Simulation summary

Formula; Symmetry; System; Functional; Calculated band gap [eV]; measured
Mn5Ni; P-62m; -; HSE06; 0.00; -
Hf3FeCu; Fmmm; -; LDA; 0.00; -
orthorhombic La₂S₂HF; Pmmn; -; PBEsol; 2.00; -
monoclinic H₃PSe₄; Cm; -; TASK; 2.81; -
trigonal LaHBrI; P3m1; on the lattice of LuHBrI; HSE06+D3(BJ); 3.22; -
Fe13Ge3; Pm-3m; +3% uniaxial strain along [111], other dimensions held; PBEsol; 0.00; -
rhombohedral SrCa₃Pt₂Pd; R3m; R3m order with 50% unlike pairs; HSE06; 0.00; -
SrAuAs; P-6m2; +2.4% biaxial strain in the (0001) plane, other dimensions held; PBEsol; 0.00; -
orthorhombic CaCu₂SiSe₃Te; Ama2; -; B1WC; 1.93; -
rhombohedral MgPb₂Sn₂Se₅; R3m; -; HSE06; 0.30; -
rhombohedral Sr₂BiI; R3̄m; -; HSE06; 1.56; -
rhombohedral In₂S₃; R3̄m; -; HSE06+D3; 1.79; In2S3 (β, I41/amd): band gap = 2.0 eV (direct)
hexagonal Cs₅KBi₂; P6̄m2; -; PBEsol; 0.00; -
rocksalt SrO; -; -; DD-r²SCANH; 5.87; band gap = 6.0 eV
tetragonal Sc₂Ti₂CrAl₃; I4̄m2; -; HSE06; 0.00; -
orthorhombic NbB₄; Immm; -; N12; 0.00; -
cubic Sr₂HfPtO₆; Fm3̄m; at 10 GPa; DD-r²SCANH; 4.29; -
tetragonal NpCuPO; P4/nmm; +2.4% uniaxial strain along [001]; HSE06; 0.00; -
rhombohedral Sc₆TeO₁₂; R3̄; at 12 GPa; GW (G0W0 from PBE); 6.16; -
rhombohedral LiSc₂BiO₆; R3; -0.75% biaxial strain in the (0001) plane; HSE06; 3.99; -
monoclinic SbSc₃S₄Te₂; Cm; -; M08-HX; 4.93; -
Zn2Ge3; C2/m; on the lattice of Mg2Ge3; HSE12s; 0.00; -
tetragonal Ta₃Ni₄; I4/mmm; +1% uniaxial strain along [100]; PBEsol+DMFT; 0.00; -
rocksalt BaS; -; +1.6% biaxial strain in the (111) plane; r²SCAN0; 3.95; unstrained BaS (NaCl structure, Fm-3m): band gap = 3.81 eV (2 K, indirect, X-Gamma)